Simulation summary

Calculations on La2BiSbO4Te2 (Amm2) with DFT (PBEsol) yield a K0 of 73 GPa.

With r²SCAN+D3(BJ), we obtain for a Sn atom occupying a Se lattice site (Sn_Se) (site 1 of 4) in tantalum(IV) selenide (TaSe2) (P-6m2, hexagonal) (1 in every 32 substituted) a mean dopant–neighbour distance over the 3 closest atoms of 2.736 Å.